PtAg3Cu4 (Pmm2); DFT-r2SCAN; volume: 14.2 Å³/atom